Computed values

Within r2SCAN+rVV10, CrHfN (P4/nmm) (-1% uniaxial strain parallel to [001]) is found to have a calculated VBM–CBM gap of 0.00 eV.
Within optB88-vdW, Ba2F2O2Pt (I4/mmm) is found to have a calculated VBM–CBM gap of 0.00 eV.
Cu3FeTi4 (P4/mmm) was studied in SevenNet-0 (machine-learned potential) (remark: doubtful: it relaxed to a cell whose proportions differ from the given one's by over 8%), where its bulk modulus equals 113 GPa.
Experiment gives As2Cd (I4122) a = 7.954, c = 4.678 Å (tetragonal, 300 K) and a density of 5.88 g/cm³ (tetragonal). Within DFT-HSE06, As2Cd (I4122) is found to have a unit cell dimension a of 8.058 Å, a lattice parameter c of 4.705 Å, a volumetric mass density of 5.702 g/cm³, an avg. NN distance rNN of 2.530 Å, a d_min(As–first shell) of 2.431 Å and a maximum first-shell bond length around arsenic of 2.726 Å.